First-principles data

Crystal; Space group; Theory; Separation of the n-type and p-type Fermi-level pinning energies [eV]
CsZn4Ga5Te3Se9; P1; derived from HSE06, and from the study of doping limits (r²SCAN+rVV10, against HSE06's band edges); 0.81
Be4CdTe5; No. 119; derived from HSE06, and from the study of doping limits (r²SCAN+rVV10, against HSE06's band edges); 2.30